Compound	Symmetry	Case	measured	Theory	Remark	Result
monoclinic ordered GeS$_{0.5}$Se$_{0.5}$	#11	-	-	rev-vdW-DF2	-	hole effective mass (harmonic mean over directions) 0.466 m0
orthorhombic Al$_2$PtTa	#26	-	-	GGA-PBEsol	-	formation energy -0.45 eV atom⁻¹
half-Heusler CoTiSb	#216	-	a = 5.872 Å (MgAgAs type (half-Heusler))	r²SCAN	-	unit-cell edge length a 5.854 Å; density 7.567 g/cm^3; mean NN distance 2.535 Å; average distance between Co and its 8 nearest neighbours 2.535 Å
hexagonal ZnPd$_3$	#194	neutral H interstitial, 24-atom cell	-	GGA-PBE	doubtful	density of states N(E) averaged over approximately E$_F$ ± 0.4 eV 0.804 states/eV per atom
AlN(10-10) slab	-	10.8 Å film	AlN (P63mc): ionisation energy = 9.5 eV (air-exposed epitaxial film, unchanged after sputter and anneal, synchrotron ARUPS)	LDA	-	ionization energy 5.90 eV
rhombohedral ordered Cd$_{0.2}$Hg$_{0.2}$Zn$_{0.6}$S(11-20) slab	#160	5.9 Å film	-	GGA-PBEsol	-	ionization energy 5.90 eV
monoclinic ZnS	#8	-	-	GGA-PBE	-	unit-cell edge length a 6.666 Å; cell length b 3.849 Å; unit-cell edge length c 15.89 Å
MnLaAs	-	(100) film, about 8 Å thick (on the ordered crystal's own axes), with Y for the outermost La	-	GGA-PBE	-	density of states N(E) averaged over approximately E$_F$ ± 0.2 eV 0.876 states/eV per atom; electron spin polarization in an energy window around E$_F$ -30.41 %; largest on-site spin moment 2.123 μB